copper dialuminide (CuAl2) (I4/mcm), self-supporting film (orientation (100), thickness 0.8 nm), 8-layer slab, Al-terminated on both sides, outermost Al–Al interlayer spacing 1.09 Å before relaxation, ordered N adlayer on the top surface at 3.5 atoms/nm² | PBEsol on rescaled r2SCAN geometries (remark: not checked against measurements; partly reconstructed from the ideal cut) | energy of adsorption per nitrogen atom from 1/2 N2, negative when bound, neglecting zero-point vibrations -1.12 eV
niobium arsenide (NbAs) (I4_1md), self-supporting film (orientation (112), thickness 1.13 nm), 10-atomic-layer slab, asymmetric termination, ordered N adsorption on the Nb-terminated top side at a coverage of 3.2 × 10¹⁴ atoms/cm² | RPBE on rescaled r2SCAN geometries (remark: not checked against measurements) | energy of adsorption per nitrogen atom from 1/2 N2, negative when bound, neglecting zero-point vibrations -0.95 eV